First-principles data

DFT-r2SCAN gives orthorhombic CaKSbO4 (space group Pbcn) a net magnetic moment μ of 0.0 μB per atom.
DFT-r2SCAN predicts that NaGdGe28Te6Se24 (space group Pm) (remark: the magnetic order is undecided) has a net magnetic moment μ of 0.1 μB per atom.
HSE06+D3 predicts that orthorhombic KCl (muriate of potash) (space group Cmcm) has a net magnetic moment μ of 0.0 μB per atom.
DFT-r2SCAN gives MnFe6Ga6 (space group Immm) a net magnetic moment μ of 1.3 μB per atom.
r2SCANh predicts that Ca4HfN4 (space group I-42m) has a net magnetic moment μ of 0.0 μB per atom.
r2SCAN+rVV10 predicts that Na2Si4O9 (space group P-1) has a net magnetic moment μ of 0.0 μB per atom.
DFT-r2SCAN gives orthorhombic tungsten technetium silicide W3TcSi8 (space group Cmcm) a net magnetic moment μ of 0.0 μB per atom.
r2SCAN+rVV10 predicts that tetragonal ordered Hg0.5Cd0.5S (space group I-42d) has a net magnetic moment μ of 0.0 μB per atom.
r2SCAN+rVV10 gives orthorhombic beryllium hafnium telluride BeHfTe (space group Cmcm) a net magnetic moment μ of 0.0 μB per atom.
r2SCAN+rVV10 gives Cs2MnSe2 (space group P42/m) a net magnetic moment μ of 0.0 μB per atom.
DFT-r2SCAN gives orthorhombic rhodium palladium phosphide RhPdP (space group Pnma) a net magnetic moment μ of 0.0 μB per atom.
DFT-r2SCAN predicts that Rh5AgSn2 (space group Cmmm) has a net magnetic moment μ of 0.0 μB per atom.
DFT-r2SCAN predicts that tetragonal palladium copper antimonide PdCu3Sb2 (space group P4mm) has a net magnetic moment μ of 0.0 μB per atom.
r2SCAN+rVV10 predicts that Li2ZnO2 (space group P63/mmc) has a net magnetic moment μ of 0.0 μB per atom.
DFT-r2SCAN predicts that Ag2Mg2O3 (space group R-3m) has a net magnetic moment μ of 0.0 μB per atom.
BEEF-vdW predicts that Y6Mg23 (space group Fm-3m) has a net magnetic moment μ of 0.0 μB per atom.